Calculated properties

We ran r²SCAN on Ba$_{2}$Zn$_{2}$O$_{2}$TeSe (P3m1) and found that its C$_{11}$ is 90.7 GPa, its C$_{12}$ is 45.3 GPa, its C$_{13}$ is 29.6 GPa, its C$_{33}$ is 74.8 GPa, its C$_{44}$ is 24.6 GPa and its C$_{14}$ is 1.6 GPa.

When Sm$_{4}$O$_{4}$Se$_{3}$ (Amm2) is calculated with r²SCAN, the C$_{11}$ is 181 GPa, the C$_{12}$ is 51.4 GPa, the C$_{13}$ is 50.2 GPa, the C$_{22}$ is 195 GPa, the C$_{23}$ is 62.5 GPa and the C$_{33}$ is 137 GPa.

When C22H18CuEr2N2O18 (P-1) is calculated with r²SCAN+rVV10, the C$_{11}$ is 44.5 GPa, the C$_{12}$ is 14.1 GPa, the C$_{13}$ is 24.7 GPa, the C$_{22}$ is 29.1 GPa, the C$_{23}$ is 16.5 GPa and the C$_{33}$ is 39.6 GPa.

When W2O2Te3Se4Cl8 (Cc) is calculated with r²SCAN+U+rVV10, the C$_{46}$ is -2.4 GPa.

We ran r²SCAN on TiAlSi (Cmcm) and found that its C$_{44}$ is 79.3 GPa, its C$_{55}$ is 147 GPa and its C$_{66}$ is 119 GPa.

We ran r²SCAN on CuCoSnS$_{4}$ (Imma) and found that its C$_{11}$ is 171 GPa, its C$_{12}$ is 45.0 GPa, its C$_{13}$ is 68.5 GPa, its C$_{22}$ is 169 GPa, its C$_{23}$ is 71.0 GPa and its C$_{33}$ is 154 GPa.

We ran r²SCAN on bismuth magnesium titanate (P1) and found that its C$_{24}$ is -2.6 GPa, its C$_{25}$ is 16.4 GPa, its C$_{26}$ is -8.2 GPa, its C$_{34}$ is 6.5 GPa, its C$_{35}$ is 17.2 GPa and its C$_{36}$ is -4.0 GPa.

We ran r²SCAN on SrRuVO$_{6}$ (P3) and found that its C$_{15}$ is 19.3 GPa.

When Sr$_{4}$PtO$_{6}$ (R$\bar{3}$c) is calculated with r²SCAN, the C$_{11}$ is 164 GPa, the C$_{12}$ is 71.4 GPa, the C$_{13}$ is 65.5 GPa, the C$_{33}$ is 219 GPa, the C$_{44}$ is 59.2 GPa and the C$_{14}$ is 7.2 GPa.

When La$_{3}$Ga$_{4}$Sn$_{2}$ (C2/m) is calculated with r²SCAN, the C$_{46}$ is -3.6 GPa.

We ran r²SCAN on Rh$_{2}$IrPt$_{2}$ (Immm) and found that its C$_{44}$ is 171 GPa, its C$_{55}$ is 105 GPa and its C$_{66}$ is 174 GPa.

When Sr$_{2}$Ir$_{5}$B$_{4}$ (Fmmm) is calculated with r²SCAN, the C$_{44}$ is 100 GPa, the C$_{55}$ is 101 GPa and the C$_{66}$ is 94.9 GPa.

We ran r²SCAN+rVV10 on CsRbSiTe$_{3}$ (C2/m) and found that its C$_{11}$ is 23.0 GPa, its C$_{12}$ is 1.7 GPa, its C$_{13}$ is 10.1 GPa, its C$_{22}$ is 34.2 GPa, its C$_{23}$ is 4.9 GPa and its C$_{33}$ is 29.1 GPa.

We ran r²SCAN+rVV10 on cadmium sulphide (I4/m) (remark: elastically unstable) and found that its C$_{16}$ is -3.1 GPa.

We ran r²SCAN+U on Y$_{2}$NiPtO$_{6}$ (P2$_{1}$/c) and found that its C$_{44}$ is 88.8 GPa, its C$_{55}$ is 54.2 GPa, its C$_{66}$ is 93.0 GPa, its C$_{15}$ is -5.9 GPa, its C$_{25}$ is -6.7 GPa and its C$_{35}$ is 12.7 GPa.

We ran r²SCAN on Sr$_{3}$Cu$_{4}$Zn$_{2}$ (C2/m) and found that its C$_{11}$ is 66.3 GPa, its C$_{12}$ is 37.1 GPa, its C$_{13}$ is 31.9 GPa, its C$_{22}$ is 81.6 GPa, its C$_{23}$ is 37.4 GPa and its C$_{33}$ is 71.7 GPa.

We ran r²SCAN on ScCo$_{3}$B$_{2}$ (P6/mmm) and found that its C$_{11}$ is 409 GPa, its C$_{12}$ is 110 GPa, its C$_{13}$ is 157 GPa, its C$_{33}$ is 368 GPa and its C$_{44}$ is 163 GPa.

When CdSeO4 (Pmn21) is calculated with r²SCAN, the C$_{11}$ is 123 GPa, the C$_{12}$ is 48.5 GPa, the C$_{13}$ is 58.1 GPa, the C$_{22}$ is 75.4 GPa, the C$_{23}$ is 27.4 GPa and the C$_{33}$ is 89.2 GPa.

When Sr$_{2}$Ag$_{3}$In$_{2}$ (Cmcm) is calculated with r²SCAN, the C$_{44}$ is 15.5 GPa, the C$_{55}$ is 31.4 GPa and the C$_{66}$ is 10.7 GPa.

We ran r²SCAN on Ni2Pd2GeSi (P4mm) and found that its C$_{11}$ is 236 GPa, its C$_{12}$ is 164 GPa, its C$_{13}$ is 142 GPa, its C$_{33}$ is 325 GPa, its C$_{44}$ is 72.0 GPa and its C$_{66}$ is 96.5 GPa.

When CaYAgTe$_{2}$Se (Cmcm) is calculated with r²SCAN+rVV10, the C$_{11}$ is 89.2 GPa, the C$_{12}$ is 32.7 GPa, the C$_{13}$ is 30.0 GPa, the C$_{22}$ is 84.8 GPa, the C$_{23}$ is 30.8 GPa and the C$_{33}$ is 81.4 GPa.

We ran r²SCAN on Sc$_{7}$Ir$_{2}$Se$_{2}$ (Imm2) and found that its C$_{11}$ is 146 GPa, its C$_{12}$ is 79.1 GPa, its C$_{13}$ is 69.9 GPa, its C$_{22}$ is 149 GPa, its C$_{23}$ is 65.5 GPa and its C$_{33}$ is 121 GPa.

When C$_{13}$H$_{11}$BrO$_{2}$ (P2$_{1}$) is calculated with r²SCAN+rVV10, the C$_{46}$ is -0.1 GPa.

We ran r²SCAN+U on YMn2O6 (P-31m, #162) and found that its C$_{11}$ is 267 GPa, its C$_{12}$ is 149 GPa, its C$_{13}$ is 121 GPa, its C$_{33}$ is 204 GPa, its C$_{44}$ is 73.3 GPa and its C$_{15}$ is 29.4 GPa.

We ran r²SCAN+U on MnFeO$_{4}$ (P2/c) and found that its C$_{44}$ is 96.4 GPa, its C$_{55}$ is 100 GPa, its C$_{66}$ is 115 GPa, its C$_{15}$ is 15.7 GPa, its C$_{25}$ is 19.7 GPa and its C$_{35}$ is -19.9 GPa.

When ordered KTe$_{0.5}$Se$_{1.5}$ (P2$_{1}$/c) is calculated with r²SCAN+rVV10, the C$_{11}$ is 24.8 GPa, the C$_{12}$ is 3.7 GPa, the C$_{13}$ is 6.6 GPa, the C$_{22}$ is 35.3 GPa, the C$_{23}$ is 4.7 GPa and the C$_{33}$ is 30.5 GPa.

We ran r²SCAN on Mg$_{8}$Ga$_{2}$Ge (C2/m) and found that its C$_{46}$ is 2.6 GPa.

We ran r²SCAN on Sr2Zn3Si (Fmmm) and found that its C$_{44}$ is 37.6 GPa, its C$_{55}$ is 28.7 GPa and its C$_{66}$ is 32.6 GPa.

We ran r²SCAN on NaSi (C2/c) and found that its C$_{46}$ is 2.0 GPa.

When Sr$_{3}$CrSn$_{2}$O$_{9}$ (C2/m) is calculated with r²SCAN+U, the C$_{44}$ is 89.4 GPa, the C$_{55}$ is 105 GPa, the C$_{66}$ is 99.3 GPa, the C$_{15}$ is -5.9 GPa, the C$_{25}$ is 13.9 GPa and the C$_{35}$ is 2.1 GPa.

We ran r²SCAN on Fe$_{3}$Pd$_{13}$ (Amm2) and found that its C$_{11}$ is 234 GPa, its C$_{12}$ is 170 GPa, its C$_{13}$ is 148 GPa, its C$_{22}$ is 229 GPa, its C$_{23}$ is 156 GPa and its C$_{33}$ is 229 GPa.

We ran r²SCAN+U on MnZrV2O6 (P1) and found that its C$_{24}$ is -5.0 GPa, its C$_{25}$ is 2.7 GPa, its C$_{26}$ is -2.9 GPa, its C$_{34}$ is -6.3 GPa, its C$_{35}$ is 0.6 GPa and its C$_{36}$ is -1.5 GPa.